At the LDA level, a Bi-for-Se substitution in In2SeS (P-6m2) (1 of 8 replaced) (remark: doubtful: the moment doesn't fit the electron count, so bands are partly filled on this k-mesh) shows a M_tot per cell of 0.556 μB and a largest atomic spin magnetic moment of 0.257 μB. According to PBE, a B-for-C substitution (site 4 of 4) in Si2C3 (I-4m2) (3.33% B-doped) (remark: doubtful) has a M_tot per cell of 0.450 μB and a largest atomic spin magnetic moment of 0.060 μB. According to r²SCAN, a neutral vacant Yb site in sodium ytterbium sulfide (NaYbS2) (R-3m) (28-atom supercell) (remark: 4f levels left out; 4f moments left out) has a M_tot per cell of 3 μB and a largest atomic spin magnetic moment of 0.264 μB. At the r²SCAN level, a neutral vacant O site (next to 1 Al and 1 Nb) in Pb4Al2TaNbO12 (I4/mmm) (40-atom supercell) (remark: doubtful) shows a M_tot per cell of 0.222 μB and a largest atomic spin magnetic moment of 0.007 μB. According to PBE, an Au-for-Mg substitution (site 1 of 2) in magnesium zinc oxide (MgZn2O3) (P3m1) (1 of 6 replaced) has a M_tot per cell of 1 μB and a largest atomic spin magnetic moment of 0.324 μB. According to PBE, a Ge-for-As substitution in In2Al2N3As (Pm) (1 of 4 replaced) (remark: doubtful) has a M_tot per cell of 0.185 μB and a largest atomic spin magnetic moment of 0.103 μB. At the PBE level, a C-for-N substitution (site 4 of 4) in Hf3Zr3N4O6 (Cm) (12.5% C-doped) shows a M_tot per cell of 0.999 μB and a largest atomic spin magnetic moment of 0.272 μB. According to PBE+D3(BJ), Cu substituting for Mg (next to 6 Br) in Mg2Br3I (P3m1) (1 in 8) (remark: doubtful: the moment doesn't fit the electron count, so bands are partly filled on this k-mesh) has a M_tot per cell of 0.776 μB and a largest atomic spin magnetic moment of 0.398 μB. According to PBE, a Bi-for-Ge substitution (site 3 of 3) in Ge3Si3N8 (Pm) (1 of 6 replaced) has a M_tot per cell of 0.994 μB and a largest atomic spin magnetic moment of 0.136 μB. At the LDA level, a neutral Se-on-Mo antisite defect in tungsten molybdenum selenide (WMoSe4) (P-6m2) (24-atom supercell) (remark: doubtful) shows a M_tot per cell of 0.454 μB and a largest atomic spin magnetic moment of 0.110 μB. According to r²SCAN, a neutral vacant W site (next to 6 Se) in W2SSe3 (P-3m1) (36-atom supercell) (remark: doubtful: the moment doesn't fit the electron count, so bands are partly filled on this k-mesh) has a M_tot per cell of 0.800 μB and a largest atomic spin magnetic moment of 0.088 μB. At the r²SCAN level, a N-for-O substitution (3-fold site) in wolframite-type ZnWO4 (12.5% N-doped) shows a M_tot per cell of 1 μB and a largest atomic spin magnetic moment of 0.628 μB. According to PBEsol, a neutral vacant Sc site in scandium indium gallium nitride (ScIn2GaN4) (P3m1) (32-atom supercell) (remark: doubtful: the moment doesn't fit the electron count, so bands are partly filled on this k-mesh) has a M_tot per cell of 1.901 μB and a largest atomic spin magnetic moment of 0.374 μB. According to r2SCAN+D3(BJ), Bi substituting for Sn in SnSi5C6 (R3) (1 in 4) (remark: doubtful) has a M_tot per cell of 0.926 μB. At the PBE level, a neutral vacant Ga site (site 4 of 5) in gallium aluminum arsenide (Ga5Al2As7) (Cm) (42-atom supercell) shows a M_tot per cell of 1 μB and a largest atomic spin magnetic moment of 0.100 μB. According to HSEsol, a neutral vacant In site (next to 4 As) in InAlAsSb (P3m1) (36-atom supercell) (remark: doubtful) has a M_tot per cell of 1 μB. According to LAK, a neutral Ga-on-Te antisite defect (site 2 of 3) in Ga4Te3Se (P3m1) (32-atom supercell) (remark: doubtful: the moment doesn't fit the electron count, so bands are partly filled on this k-mesh) has a M_tot per cell of 0.778 μB and a largest atomic spin magnetic moment of 0.153 μB. According to r2SCAN+D4, N substituting for C in Si2CO6 (C2) (1 in 6) has a M_tot per cell of 1 μB and a largest atomic spin magnetic moment of 0.257 μB. According to rev-vdW-DF2, a neutral B interstitial in BN (P-6m2) (under -3% of biaxial strain in the (0001) plane, 36-atom cell) has a M_tot per cell of 1 μB and a largest atomic spin magnetic moment of 0.312 μB. According to PBEsol, a B-for-Ge substitution in chalcopyrite CaGeN2 (1 of 8 replaced) (remark: doubtful: the moment doesn't fit the electron count, so bands are partly filled on this k-mesh) has a M_tot per cell of 0.894 μB and a largest atomic spin magnetic moment of 0.087 μB. According to AM05, a N-for-O substitution in silver lead oxide (Ag2PbO2) (C2/c) (25% N-doped) (remark: doubtful: the moment doesn't fit the electron count, so bands are partly filled on this k-mesh) has a M_tot per cell of 0.550 μB and a largest atomic spin magnetic moment of 0.251 μB. According to PBE+D3(BJ), an As-for-Se substitution in InGa3SeS3 (P3m1) (1 of 4 replaced) (remark: doubtful: the moment doesn't fit the electron count, so bands are partly filled on this k-mesh) has a M_tot per cell of 0.556 μB and a largest atomic spin magnetic moment of 0.060 μB. According to PBE, a Sn-for-Y substitution in yttrium fluoride (YF3) (Pm-3m) (1 of 8 replaced) has a M_tot per cell of 0.927 μB and a largest atomic spin magnetic moment of 0.421 μB. At the rVV10 level, P substituting for C in 3C-SiC (F-43m) (1 in 16) (remark: doubtful) shows a M_tot per cell of 0.327 μB and a largest atomic spin magnetic moment of 0.003 μB. At the vdW-DF-cx level, a neutral Sc vacancy (site 1 of 3) in B-type Sc2O3 (C2/m) (30-atom cell) shows a M_tot per cell of 3 μB and a largest atomic spin magnetic moment of 0.597 μB. At the PBEsol level, a neutral vacant Co site (site 1 of 2) in TiNb3Co8 intermetallic (P-4m2) (24-atom supercell) (remark: doubtful) shows a M_tot per cell of 0.453 μB and a largest atomic spin magnetic moment of 0.074 μB. According to r²SCAN, a Se-for-I substitution in Cs2FI (P4/mbm) (1 of 8 replaced) has a M_tot per cell of 0.999 μB and a largest atomic spin magnetic moment of 0.491 μB. At the r²SCAN level, a N-for-O substitution (site 6 of 6) in MgSnGeO5 (Amm2) (1 of 30 replaced) shows a M_tot per cell of 1 μB and a largest atomic spin magnetic moment of 0.670 μB. According to PBE, a P-for-O substitution in GeO2 (I4_1/amd) (1 of 20 replaced) has a M_tot per cell of 1 μB and a largest atomic spin magnetic moment of 0.400 μB. At the PBE+D3(BJ) level, Sb substituting for Se in a sheet of GeSe (under -1% of biaxial strain in its plane, 1 in 16) shows a M_tot per cell of 1 μB and a largest atomic spin magnetic moment of 0.596 μB. At the rSCAN level, a Ti-for-Sb substitution (site 2 of 2) in GeBi2Sb2Te7 (P3m1) (1 of 6 replaced) shows a M_tot per cell of 1 μB and a largest atomic spin magnetic moment of 0.956 μB. At the SCAN level, a Pb-for-Al substitution (site 4 of 4) in gallium aluminum nitride (GaAl2N3) (Cm) (1 of 12 replaced) shows a M_tot per cell of 1 μB and a largest atomic spin magnetic moment of 0.190 μB.